PBEsol run on SnGe6C (No. 156), +2.25% uniaxial strain along [0001], other dimensions held finished: theoretical bandgap = 0.0 eV